Simulation summary

wurtzite gallium nitride, P_N-P_N complex, charge +1, spin 1/2, about Cs symmetry | r²SCAN on HSE06 geometries (remark: this charge is never the stable one) | total spin-up minus spin-down population of the Ga atoms: 0.15 electrons | total spin-up minus spin-down population of the N atoms: 0.32 electrons | total spin-up minus spin-down population of the P atoms: 0.53 electrons
a shorted capacitor of tetragonal (P4mm) PbZr0.5Ti0.5O3 (001) between Cu(001) electrodes, 16 cation planes thick, ending in (Zr,Ti)O2 below and PbO above, ordered alloy, fcc Cu strained to fit the film, single domain, polarized away from the top interface | LDA on r²SCAN+rVV10 geometries (remark: not checked against measurements; an interface reacted; a band edge may be pinned at the Fermi level) | electric field across the film thickness (negative when opposing the polarisation): -2.1 MV/cm
C2H5 adsorbate on Ir(111) with a preadsorbed Me-amd density of 2.5 nm⁻², 1.61 nm² cell, Me-amd: N,N'-dimethylacetamidinate | optB88-vdW//rev-vdW-DF2 (remark: the same calculation in rev-vdW-DF2 missed its lab check on clean surfaces) | reaction energy of formation from gaseous CH4 and gaseous H2: 0.73 eV
Si(100)-(2×1), with one OH and one H on each dimer, and every OH on the same side of the row, C atom (in COS; bonded to O and S, and to Si of the surface) of reacted COS (inserted into a surface Si-Si bond), coverage 0.85 per nm² | r²SCAN+rVV10 (remark: the surface is metastable, as it has a lower form; other products may be lower) | C-O bond distance: 1.33 Å | C-S bond distance: 1.64 Å | C–Si bond length to the surface: 1.90 Å | vertical position with respect to the top non-H surface atom prior to adsorption: -0.2 Å
amorphous In-Ga-O with In:Ga = 1:1, O atom (bonded to 3 In and 1 Ga; 3.41 Å from the defect) at interstitial H (charge +1; as a hydroxyl; nearest metals In at 2.6 Å, In at 2.6 Å, In at 3.0 Å, In at 3.4 Å and In at 3.4 Å) | r2SCAN meta-GGA (remark: not checked against measurements; a learned potential made the glass; without the cell's charged background, about 0.2 eV higher per unit of positive charge; with the core hole its sign may differ) | O 1s XPS binding energy shift (initial-state approximation) referenced to the mean of all O sites in the defect-free film: 0.09 eV | ΔEB(O 1s, initial state) with respect to the same site in the defect-free cell: 0.02 eV
second intermediate in the aqueous oxidation of the Si-Si bond of SiHF2-SiH3 (a cluster model of silicon) by ClO⁻, 3 further explicit waters, etchant at 1 mol/L, multistep oxidation; at this point: adduct | B3LYP-D4/C-PCM | Si–Si(leaving group) distance: 2.374 Å | new-bond length d(Si–O): 1.816 Å | bond angle between the newly attached and departing groups: 84 °
hydroxylated rutile SnO2(110), with 4.7 terminal OH and 4.7 bridging OH per nm², surface O atom (bonded to 2 Sn, and to Al of the adsorbate; 0.7 Å below the adsorbate-free surface's top heavy atom) beside the adsorbed product of the step O-H* + AlMe3 → O-AlMe2* + CH4, coverage 0.78 per nm² | PBEsol ΔSCF on r²SCAN+rVV10 geometries (remark: its lab check passed, but had no case like this; the product may have lower forms) | EB(O 1s) (adsorbate-free surface E_vac = 0, calibrated to one experimental line): 536.16 eV | O 1s BE shift from the substrate signal: 0.22 eV
(2×1) O/W(110) surface (1/2 ML O in 3-fold hollows) with an additional 10.6 adsorbed F per nm², reaction 1/2 F2(g) → F(surface), 1.13 nm² cell | rev-vdW-DF2//r²SCAN+rVV10 (remark: r2SCAN+rVV10 missed its lab check; a rebuilt layer, which a real surface needn't reach) | mean energy of reaction for building up this coverage from zero: -3.49 eV | incremental reaction energy, averaged from 7.1 per nm² up to this coverage: -3.21 eV
silicon vacancy (V_Si) in the vicinity of the Si(001)-Si2N2O interface, 5.0 Å into the Si from interface 2, at a site bonded to 4 Si | HSE06 hybrid DFT (remark: one site in one model; its rebonding leaves an atom further out short of a bond) | net spin moment, q = +1: 1 μB | shortest Si-Si distance across the vacancy in charge state +1: 2.38 Å | maximum on-site spin moment from Hirshfeld partitioning, on Si, charge state +1: 0.43 μB
gallium arsenide (F-43m), Zn on Ga's site at the Ga core of the perfect 60° dislocation, Burgers vector 1/2⟨110⟩, line along ⟨110⟩, glide plane (111), core structure: glide set, with a 5/7 ring and a single period, one defect per 16.0 Å of line | HSE06 on r²SCAN geometries (remark: the same calculation in r2SCAN missed its lab check in Si; includes the potential of a charged line, which depends on the cell) | defect–dislocation interaction energy at defect charge q = -1, with attraction counted as positive: 0.37 eV
bare bixbyite Sc2O3(111), reaction Sc* + TaCl5(g) → [1 Ta in Sc's place, with 2 Cl adsorbed]* + ScCl3(g) at a top Sc atom (originally bonded to 5 O), 1.67 nm² cell | r²SCAN+rVV10 (remark: not checked against measurements) | reaction energy of the conversion: -3.46 eV
silicon carbide (P63mc), C on Si's site at the Si core of the Frank partial of vacancy type, 4H polytype, Burgers vector 1/4[0001], line along ⟨11-20⟩, fault plane (0001), lowest core structure found, one defect per 12.3 Å of line | dielectric-dependent r²SCAN hybrid on r²SCAN geometries (remark: the same calculation in r2SCAN missed its lab check in Si) | defect–dislocation interaction energy at defect charge q = 0, with attraction counted as positive: 1.79 eV